Simulation summary

Within HSE06@PBE, As2O3 (space group P-3m1) is found to have a calculated band gap of 1.76 eV. Measurements on As2O3 (phase not stated) find a band gap of 4.0 eV. Within GGA-PBEsol, AlGa3P4 (space group Cm) (-1% equibiaxial strain in (010)) is found to have a calculated band gap of 1.33 eV. VNb3Ti2N6 (space group P3m1) (+3% equibiaxial strain in (0001)) was studied in GGA-PBEsol, where its density of states within about 0.4 eV of the Fermi level equals 0.564 states/eV per atom, its energy relative to the unstrained cell equals 22.80 meV/atom and its mean in-plane stress, positive in tension equals 12.11 GPa. half-Heusler FeTaSb ([110] axis strained by +3%, remaining dimensions unchanged) was studied in GGA-PBE (remark: doubtful), where its hole mass (harmonic mean over directions) equals 0.972 m_e. Within HSE06@PBE, In2ZnSiO6 (space group R-3) (+3% equibiaxial strain in (0001)) is found to have a calculated band gap of 2.73 eV. Within PET-MAD-S 1.6 (machine-learned potential), HfSi5N8 (space group I-4) is found to have a lowest optical phonon at the zone centre (negative if imaginary) of 99.54 cm⁻¹. Within BLYP, TiS (space group P63/mmc) is found to have a density of states within about 0.2 eV of the Fermi level of 0.581 states/eV per atom and a mean Fermi velocity of 2.561 10⁵ m/s. Within rSCAN, HFeO2 (space group Pmn21) (+2.25% shear strain between [100] and [001]) is found to have a calculated band gap of 0.00 eV.